PBE0-D3(BJ) predicts that gaseous AlH2(nPr) has a dipole moment of 0.94 D, an ε_HOMO of -7.50 eV, a theoretical ε_LUMO − ε_HOMO of 6.20 eV, a vibrational zero-point energy of 277.4 kJ/mol, a S°_298 of 337 J/(mol K) and a harmonic wavenumber of the strongest infrared band of 1901 cm-1.
ωB97M-V without VV10//ωB97X-D3(BJ) predicts that gaseous Ir(C5Me5) (name: (pentamethylcyclopentadienyl)iridium) (remark: a ground state's spin is unsure) has a dipole moment of 2.17 D.